Calculated properties

We ran a mean-field microkinetic model on RPBE//rev-vdW-DF2 (worse than guessing on published processes) on thermal ALD of HfSi on Si-terminated HfSi(210) (axes b < c < a) from Hf(CH3)2Cp2, then SiH2I2 (doses: 10 Pa for 2 s then 100 Pa for 10 s, with 5 s purges) (remark: this model missed its lab check; the model has no sink for the precursor's carbon, so any that stays limits growth; no growth of HfSi; that may be false, as this functional puts deposition too far uphill) and found that its net Hf growth per cycle at 100 °C is 0.00 atoms/nm², its net Si growth per cycle at 100 °C is 0.00 atoms/nm², its net Hf growth per cycle at 200 °C is 0.00 atoms/nm², its net Si growth per cycle at 200 °C is 0.00 atoms/nm², its net Hf growth per cycle at 300 °C is 0.00 atoms/nm² and its net Si growth per cycle at 300 °C is 0.00 atoms/nm².